Computed values

Calculations on wolframite-type GaTaO$_{4}$ with r2SCAN yield a lattice thermal conductivity along the most conductive direction at 300 K (BTE, r2SCAN) of 11.62 W/(m·K).

With r2SCAN+rVV10, we obtain for Ag3AuIn2Ga2Te8 [P2] a lattice thermal conductivity along the most conductive direction at 300 K (BTE, r2SCAN) of 0.50 W/(m·K).

Calculations on orthorhombic Be$_{2}$PN$_{3}$ [Cmc2$_{1}$, orthorhombic] (temperature: 300) with r2SCAN yield a lattice thermal conductivity along the most conductive direction at 300 K (BTE, r2SCAN) of 134.28 W/(m·K), an isotopically pure average lattice thermal conductivity at 300 K (r2SCAN, BTE) of 113.27 W/(m·K), a r2SCAN BTE 4ph share of heat-carrying phonon scattering at T = 300 K of 2.8 %, a mean free path above which phonons carry half of the heat at 300 K (Boltzmann transport, r²SCAN) of 132.7 nm, a κ$_{lat}$ along the a axis at 300 K from the phonon Boltzmann equation in r2SCAN of 94.04 W/(m·K) and a b-axis lattice thermal conductivity at 300 K from the Boltzmann transport equation with r2SCAN of 110.88 W/(m·K).

With r2SCAN, we obtain for cubic K$_{4}$ZnGa$_{12}$Sb$_{4}$P$_{6}$ [I$\bar{4}$3m, cubic] (temperature: 300) a lattice thermal conductivity along the most conductive direction at 300 K (BTE, r2SCAN) of 1.90 W/(m·K), a r2SCAN BTE 4ph share of heat-carrying phonon scattering at T = 300 K of 10.6 %, a mean free path above which phonons carry half of the heat at 300 K (Boltzmann transport, r²SCAN) of 59.8 nm, a κ$_{lat}$ along the a axis at 300 K from the phonon Boltzmann equation in r2SCAN of 1.90 W/(m·K), a b-axis lattice thermal conductivity at 300 K from the Boltzmann transport equation with r2SCAN of 1.90 W/(m·K) and a lattice thermal conductivity along [001] at 300 K obtained by solving the BTE with r2SCAN force constants of 1.90 W/(m·K).

With r2SCAN, we obtain for monoclinic CsHgAlTe$_{3}$ [P2$_{1}$/c, monoclinic] (temperature: 300) a lattice thermal conductivity along the most conductive direction at 300 K (BTE, r2SCAN) of 0.35 W/(m·K), an isotopically pure average lattice thermal conductivity at 300 K (r2SCAN, BTE) of 0.22 W/(m·K), a r2SCAN BTE 4ph share of heat-carrying phonon scattering at T = 300 K of 17.0 %, a mean free path above which phonons carry half of the heat at 300 K (Boltzmann transport, r²SCAN) of 10.0 nm, a κ$_{lat}$ along the a axis at 300 K from the phonon Boltzmann equation in r2SCAN of 0.19 W/(m·K) and a b-axis lattice thermal conductivity at 300 K from the Boltzmann transport equation with r2SCAN of 0.14 W/(m·K).

Calculations on orthorhombic LiAl$_{2}$PS$_{2}$ [Cmc2$_{1}$, orthorhombic] with r2SCAN yield a lattice thermal conductivity along the most conductive direction at 300 K (BTE, r2SCAN) of 42.39 W/(m·K).

Calculations on trigonal NaLiGa$_{6}$Sn$_{2}$P$_{8}$ [P3m1, trigonal] (temperature: 300) with r2SCAN+rVV10 yield a lattice thermal conductivity along the most conductive direction at 300 K (BTE, r2SCAN) of 15.15 W/(m·K), an isotopically pure average lattice thermal conductivity at 300 K (r2SCAN, BTE) of 11.29 W/(m·K), a r2SCAN BTE 4ph share of heat-carrying phonon scattering at T = 300 K of 10.8 %, a mean free path above which phonons carry half of the heat at 300 K (Boltzmann transport, r²SCAN) of 51.0 nm, a κ$_{lat}$ along the a axis at 300 K from the phonon Boltzmann equation in r2SCAN of 15.15 W/(m·K) and a b-axis lattice thermal conductivity at 300 K from the Boltzmann transport equation with r2SCAN of 15.15 W/(m·K).

Calculations on orthorhombic Pb$_{3}$O$_{4}$ [Pbam, orthorhombic] with r2SCAN yield a lattice thermal conductivity along the most conductive direction at 300 K (BTE, r2SCAN) of 3.04 W/(m·K).